When Si substituting for In in Mg4In3 (space group #176) (8.33% Si doping) is calculated with r2SCAN meta-GGA, the density of states within about 0.4 eV of the Fermi level is 0.380 states/eV per atom. When Cu4In4TeSe3S4 (space group P1) is calculated with PET-OMat-S+D3(BJ) (machine-learned potential), the bulk modulus is 61 GPa. When the Ti6BP2 (10-10) surface (space group #189) (slab thickness = 22.6 Å) is calculated with BLYP (remark: doubtful: it includes the strain energy of another functional's geometry), the surface energy is 1.84 J/m2. We ran r2SCAN meta-GGA on Ru2Ni3Cu2 (space group #166) and found that its volume is 12.0 Å³/atom. When CaPbOPo (space group #129) is calculated with HSE06 hybrid DFT, the lattice constant a is 4.777 Å, the lattice constant c is 9.278 Å, the density is 7.406 g/cm³, the mean distance to the nearest neighbour is 2.555 Å, the mean distance from Pb to its nearest neighbour is 2.538 Å and the mean distance from Ca to its nearest neighbour is 2.180 Å. We ran PET-OMat-S (machine-learned potential) on CaCrMoO6 (space group #8) and found that its bulk modulus is 37 GPa. When the FrRuF6 (11-20) surface (space group #166) (slab thickness = 8.1 Å) is calculated with HISS, the largest spin moment on one atom is 1.963 μB. When Ga substituting for Al in Ti2Rh2CoCuAl2 (space group P-4m2) (1 in 8) is calculated with SevenNet-0 (machine-learned potential), the substitution energy is 0.41 eV. We ran AM05 on the Ga4AlP5 (11-20) surface (space group #160) (slab thickness = 3.8 Å) and found that its electron affinity is 3.57 eV. We ran MACE-MPA-0 (machine-learned potential) on InGa5Bi6 (space group #12) and found that its formation energy is 0.07 eV/atom. We ran AM05 on a (11-20) film of Co3Cu (about 7 Å thick ({110} on the underlying cubic axes), with Pd for the outermost Cu) and found that its work function is 4.10 eV. When a 2D sheet of Te2O3F2 (space group #2) (1 ML) is calculated with optB88-vdW, the electron affinity is 3.81 eV. We ran r2SCAN meta-GGA on the Ca3Pt2Au (100) surface (space group #65) (slab thickness = 7.4 Å) and found that its surface energy is 0.77 J/m2. We ran r²SCAN+SOC on the LaYBi2 (11-20) surface (space group #166) (slab thickness = 4.5 Å) and found that its calculated smallest direct gap is 0.873 eV. When Pd substituting for Pt in fct CoPt (1 out of 16) is calculated with DFT (PBEsol), the lattice constant a is 2.658 Å, the lattice constant c is 3.663 Å, the mean distance from the doped site to its 12 nearest neighbours is 2.636 Å and the change in volume per atom is -0.137 %. When MgLuNO (space group #123) is calculated with HISS, the elastic constant C44 is 147.1 GPa, the Poisson's ratio (Hill average) is 0.190, the longitudinal speed of sound in a polycrystal is 6.724 km/s, the transverse speed of sound in a polycrystal is 4.159 km/s and the elastic Debye temperature is 599.0 K. We ran DFT (PBEsol) on the BaCu2Al (10-10) surface (space group #166) (slab thickness = 7.4 Å) and found that its work function is 3.45 eV. When ScTi5Co6 (space group #12) is calculated with r2SCAN meta-GGA, the lattice constant a is 7.390 Å, the lattice constant b is 12.78 Å and the lattice constant c is 4.258 Å. We ran SevenNet-0 (machine-learned potential) on Zr4VIrGa2 (space group #139) and found that its bulk modulus is 127 GPa. When the SrIrZn2 (10-10) surface (space group #194) (slab thickness = 11.2 Å) is calculated with MGGAC, the work function is 3.30 eV. We ran HSE06 hybrid DFT on the NbCu2 (10-10) surface (space group #194) (slab thickness = 4.2 Å) and found that its calculated band gap is 0.00 eV. When Ti3Mo2 (space group #166) is calculated with EAM (force field), the bulk modulus is 145 GPa. When the Rb2AgVSe4 (100) surface (space group #70) (slab thickness = 4.4 Å) is calculated with HISS, the calculated band gap is 1.56 eV. We ran r2SCAN meta-GGA on NiCu2Sn4 (space group #12) and found that its density of states within about 0.4 eV of the Fermi level is 0.369 states/eV per atom. When Co substituting for Pt in Y5Pt2Ag (space group #69) (1 out of 8) is calculated with DFT (PBEsol), the density of states within about 0.4 eV of the Fermi level is 1.024 states/eV per atom. We ran vdW-DF2 on NiSn (space group #194) (remark: doubtful: it includes the strain energy of another functional's geometry) and found that its formation energy is 0.09 eV/atom. Experiment gives NiSn (phase not stated) a formation enthalpy of -62.7 kJ/mol, or -0.325 eV/atom (298 K). We ran mBEEF on Zr4GaSnN2 (space group #187) and found that its density of states within about 0.4 eV of the Fermi level is 0.398 states/eV per atom. When the Sc5GeTe5 (100) surface (space group #12) (slab thickness = 12.1 Å) is calculated with PET-MAD-S 1.6 (machine-learned potential), the surface energy is 0.89 J/m2. When V substituting for W (site 2 of 2) in W2Ru3Co3 (space group P-6m2) (1 in 6) is calculated with r2SCAN meta-GGA, the lattice constant a is 5.301 Å, the lattice constant c is 4.172 Å, the mean distance from the doped site to its 12 nearest neighbours is 2.622 Å and the change in volume per atom is -0.786 %. When Sc4Pd2AgIn (space group #166) is calculated with OFR2, the density of states within about 0.4 eV of the Fermi level is 0.742 states/eV per atom. When Pt substituting for Li in Li2Ba2ZrS5 (space group C2/m) (1 in 6) is calculated with HSE06 hybrid DFT (remark: doubtful), the calculated widest gap near the Fermi level is 1.002 eV. We ran HSE06 hybrid DFT on the Fe2Rh6B (111) surface (space group #225) (slab thickness = 17.9 Å) and found that its magnetic moment is 1.17 μB/atom.